Simulation summary

Formula & Space group & Functional & N(E) within ~0.4 eV of E$_F$ [states/eV per atom] \\
\hline
orthorhombic Y$_2$Pt$_3$PdGa$_4$ & C222 & r2SCAN & 0.506 \\
tetragonal ScZr$_{12}$Zn$_3$ & P4/mmm & SOGGA & 1.080 \\